First-principles data

With LAK, we obtain for H on O's site in a stack of amorphous SiO2 between Ru(0001) electrodes with 1.1 more O per nm² (10.3 Å from the electrode's outer plane at interface 1, in the amorphous SiO2, at a site bonded to 2 Si, 10.5×10¹³ per cm²) (remark: one site in one model; a lone defect's would differ; not checked against measurements) a formation energy at the electrode's Fermi level (against H2 molecules and O2 molecules) of 6.11 eV.
Calculations on O on N's site in a stack of monoclinic HfO2(001) between TaN(001) electrodes (4.3 Å inside the electrode from interface 1, at a site bonded to 6 Ta, 7.5×10¹³ per cm²) with HSE (remark: one site in one model; includes a wider rearrangement of the stack; not checked against measurements) yield a formation energy at the electrode's Fermi level (against O2 molecules and N2 molecules) of -1.08 eV.